First-principles data

rhombohedral Ba3CeZrS6 (R-3c, No. 167) (T/K = 300) was studied in r2SCAN+rVV10, where its frequency below which phonons contribute 50% of κ_L equals 37 cm-1 and its frequency below which phonons contribute 90% of κ_L equals 120 cm-1.
triclinic Mg2Ta2O7 (P-1, No. 2) (T/K = 600) was studied in DFT (r2SCAN), where its frequency below which phonons contribute 50% of κ_L equals 65 cm-1 and its frequency below which phonons contribute 90% of κ_L equals 399 cm-1.
Within DFT (r2SCAN), tetragonal BiAlRuO6 (P42nm, No. 102) (T/K = 300) is found to have a frequency below which phonons contribute 50% of κ_L of 65 cm-1 and a frequency below which phonons contribute 90% of κ_L of 187 cm-1.
Within DFT (r2SCAN), wolframite-type ZnWO4 (T/K = 300) is found to have a frequency below which phonons contribute 50% of κ_L of 71 cm-1 and a frequency below which phonons contribute 90% of κ_L of 350 cm-1.
hexagonal CsDyS2 (P63/mmc, No. 194) (T/K = 600) was studied in r2SCAN+rVV10, where its frequency below which phonons contribute 50% of κ_L equals 49 cm-1 and its frequency below which phonons contribute 90% of κ_L equals 107 cm-1.
orthorhombic Ca2BN2H (Pnma, No. 62) (T/K = 300) was studied in DFT (r2SCAN), where its frequency below which phonons contribute 50% of κ_L equals 79 cm-1 and its frequency below which phonons contribute 90% of κ_L equals 202 cm-1.
Within DFT (r2SCAN), trigonal CaGeSeO6 (P-31c, No. 163) (T/K = 600) is found to have a frequency below which phonons contribute 50% of κ_L of 97 cm-1 and a frequency below which phonons contribute 90% of κ_L of 237 cm-1.
cubic Mg3NF3 (Pm-3m, No. 221) (T/K = 600) was studied in DFT (r2SCAN), where its frequency below which phonons contribute 50% of κ_L equals 112 cm-1 and its frequency below which phonons contribute 90% of κ_L equals 292 cm-1.